Calculated properties

O6 Sr1 Ta2 [P6_3/mcm] by r2SCAN meta-GGA -> density 6.94 g/cm³, energy above competing phases 40 meV/atom, cohesive energy 7.12 eV/atom
Re2NiIr3 [P-62m] by r2SCAN meta-GGA -> density 20.34 g/cm³, cohesive energy 6.99 eV/atom, states at Fermi level 0.86 per eV per atom